[MN15] ordered Zn0.25Cd0.5Hg0.25S (space group I-42m, tetragonal): calculated VBM–CBM gap = 3.1 eV
[PBEsol+DMFT] BaVMnP2 (space group I-4m2), -0.75% biaxial strain in the (001) plane: calculated VBM–CBM gap = 0.0 eV
[GFN1-xTB (tight binding)] CSi8Sn (space group R3m, rhombohedral), at 9 GPa: calculated VBM–CBM gap = 0.0 eV
[DFT-HSE06] Ag2CdSe3SnTe (space group Cm, monoclinic): calculated VBM–CBM gap = 0.6 eV
[r2SCAN+D3(BJ)] C16H28CuN2O2 (space group C2/c, monoclinic), -2.25% biaxial strain in the (100) plane, other dimensions held: calculated VBM–CBM gap = 1.2 eV
[RS-DDH] TeSe3O (space group P1), at 2 GPa: calculated VBM–CBM gap = 1.2 eV
[DFT-HSE06] Cu2Se3Si (space group Cc, monoclinic), -1.6% biaxial strain in the (010) plane: calculated VBM–CBM gap = 1.5 eV
[DFT (LDA)] Cu3MoTi4 (space group P4/mmm, tetragonal): calculated VBM–CBM gap = 0.0 eV
[HSEsol] HfMn2Sb2 (space group I4/mmm, tetragonal): calculated VBM–CBM gap = 0.0 eV
[DFT-HSE06] Er2SbSe (space group R-3m, rhombohedral): calculated VBM–CBM gap = 0.0 eV
[r2SCANh] ScOI (space group C2/m), -1% biaxial strain in the (100) plane: calculated VBM–CBM gap = 3.0 eV
[SCAN0] Hf3ZrS8 (space group R-3m) (remark: doubtful: the step to a band edge, which was taken from another method's bands, may not hold here): calculated VBM–CBM gap = 2.6 eV
[DFT-PBEsol] B2Ir3Pu (space group P6/mmm, hexagonal), +2.4% biaxial strain in the (0001) plane: calculated VBM–CBM gap = 0.0 eV
[HSE06+D3(BJ)] Bi2Te3 (space group Fmm2): calculated VBM–CBM gap = 0.8 eV; vs experiment: Bi2Te3 (R-3m): band gap 0.15 eV (300 K)
[TASK] ordered Ge1.5Si1.5N4 (space group R3, rhombohedral): calculated VBM–CBM gap = 4.5 eV
[GW (G0W0@r2SCAN)] ZnIn2GeO6 (space group R3), -2.4% uniaxial strain along [0001]: calculated VBM–CBM gap = 3.4 eV